crystal & symmetry & theory & ΔHf [eV per atom] & experiment \\
\hline
rhombohedral CsNiF3 & R-3m & r2SCAN+U & -2.63 & - \\
orthorhombic Ca3Ni2O7 & Cmc2_1 & r2SCAN+U & -2.02 & - \\
triclinic Fe(C4H4N8)(SCN)2·2H2O & P-1 & r2SCAN+rVV10 & -0.05 & - \\
ZnScMo3O8 & Cc & r2SCAN+U & -2.28 & - \\
DyAs & Fm-3m & DFT (r2SCAN) & -1.82 & formation enthalpy -78.1 kcal/mol (NaCl structure) \\
glaserite-type Rb3Lu(PO4)2 & - & DFT (r2SCAN) & -2.78 & - \\
Ba2SnS3F2 & Pnma & DFT (r2SCAN) & -2.46 & - \\
monoclinic MnV2Se4 & C2/m & DFT (r2SCAN) & -0.98 & - \\
NiSi2 & Fm-3m & DFT (r2SCAN) & -0.35 & formation enthalpy -92.9 kJ/mol, or -0.321 eV/atom (298 K) \\
monoclinic Zn2MoO4(SeO3) & P2_1 & DFT (r2SCAN) & -1.62 & - \\
rhombohedral Sb4Se3 & R-3m & r2SCAN+rVV10 & -0.18 & - \\
Mn2Ti3O8 & C2/m & r2SCAN+U & -2.91 & - \\
wurtzite BeTe & P63mc & DFT (r2SCAN) & -0.46 & - \\
triclinic Mn3TeO8 & P1 & r2SCAN+U & -1.68 & - \\
chalcopyrite Ga2AsP & - & DFT (r2SCAN) & -0.49 & - \\
rhombohedral SrCa6O(PO4)4 & R-3m & DFT (r2SCAN) & -3.15 & - \\